Simulation summary

AgSeTe₂ in R3m | r2SCAN+rVV10 | electrons per atom (filled shells, Se 4p) 4.5 | band centre from the Fermi level (filled shells, Se 4p) -3.50 eV
BiP₄Y₅ in R3̄m | r²SCAN | colour CIELAB (L*) 66 | colour CIELAB (a*) 0.00 | colour CIELAB (b*) 0.00 | colour CIELAB (C*) 0.00
La₅Mg₆Sr in Immm | r²SCAN | states at the Fermi level per eV per atom of its element (Sr 4d) 0.79 | states at the Fermi level per eV per atom of its element (La 5d) 1.55 | states at the Fermi level per eV per atom of its element (La 4f) 0.11
Cr₂Ga₃O₁₂Y₃ in Ia3̄d | r2SCAN+U | electron density of states mass 0.48 m_e | effective density of conduction states at 300 K 8.3e+18 per cm³ | distance to the next conduction band of its spin 0.14 eV | hole mass 7.7 m_e | hole density of states mass 10 m_e | effective density of valence states at 300 K 7.9e+20 per cm³
C₁₃H₉ClO₄ in P2₁ | r2SCAN+rVV10 | electrons per atom (filled shells, Cl 3p) 5.0 | band centre from the valence band top (filled shells, Cl 3p) -3.92 eV
K₃PuS₆U₂ in C2/m | HSE | theoretical band gap 0.60 eV
Au₄HfSn₄Zr₂ in I4̄2m | r²SCAN | electrons per atom (filled shells, Sn 5s) 1.5 | band centre from the valence band top (filled shells, Sn 5s) -7.54 eV | electrons per atom (filled shells, Sn 5p) 3.1 | band centre from the valence band top (filled shells, Sn 5p) -2.67 eV
Sr2PbO4-type manganese orthogermanate | r2SCAN+U | mean electron mass 0.33 m_e
BaF₁₂V₄ in I4/mmm | r2SCAN+U | energy of formation -3.30 eV/atom
lithium orthoniobate in C2/m | r²SCAN | elastic constant (C46) 37.2 GPa
K₂Ni₂S₄Zr in P1̄ | r²SCAN | band centre from the valence band top (filled shells, S 3p) -4.08 eV
Ag₂BaNa₂Sb₂ in R3̄m | r2SCAN+rVV10 | nearest neighbours (Ag–Sb) 2.81 Å | nearest neighbours (Na–Ag) 3.16 Å | nearest neighbours (Ba–Sb) 3.61 Å
AsSe₃Sr in P2₁/c | r2SCAN+rVV10 | electron density of states mass 3.4 m_e | effective density of conduction states at 300 K 1.6e+20 per cm³ | distance to the next conduction band 0.00 eV | hole mass 1.7 m_e | hole density of states mass 3.5 m_e | effective density of valence states at 300 K 1.7e+20 per cm³
Sr6Mg3Zn in P21/m | r²SCAN | states at the Fermi level 0.91 per eV per atom
C₂₄H₁₈CuN₈O₂ in P1̄ | r2SCAN+rVV10 | mean Bader basin volume (Cu) 10.2 Å³ | mean Bader basin volume (C) 9.9 Å³ | mean Bader basin volume (O) 17.6 Å³ | mean Bader basin volume (N) 13.8 Å³ | mean Bader basin volume (H) 5.9 Å³
CePt₃Si in P4mm | HSE | theoretical band gap 0.00 eV; vs lab value: band gap 0 eV (tetragonal P4mm, a metal, no gap)
HfRh2Si2 in I4/mmm | r²SCAN | theoretical band gap with spin-orbit coupling 0.00 eV
RaCu3O4 in Cmmm | r2SCAN+U | energy above hull 0.0 meV/atom | density 6.30 g/cm³ | formation energy with spin-orbit coupling -1.307 eV/atom
Ba2SiTe2Se2 in P21/m | r2SCAN+rVV10 | mean Bader charge (Ba) 1.46 e | mean Bader charge (Si) 1.63 e | mean Bader charge (Te) -0.99 e | mean Bader charge (Se) -1.28 e
Cu15AuZn4 in P4/mmm | r²SCAN | volume 12.2 Å³/atom
CoZr₅ in Cm | r²SCAN | mean Bader basin volume (Zr) 21.2 Å³ | mean Bader basin volume (Co) 20.7 Å³
Ag₂GeS₃ in Imm2 | r²SCAN | mean electron mass 0.15 m_e
RbNaYF5 in C2/c | r2SCAN shifted to the HSE06 gap | onset of direct absorption at 1 per μm 8.56 eV | theoretical onset above band gap 0.15 eV | onset of direct absorption at 10 per μm 9.47 eV | direct absorption at 589 nm 0.00 per μm | efficiency of an ideal solar cell 0.5 μm thick by direct absorption 0.0 %
CaGeSe₂ in Pm | r2SCAN+rVV10 | nearest neighbours (Ge–Se) 2.59 Å | nearest neighbours (Ca–Se) 2.91 Å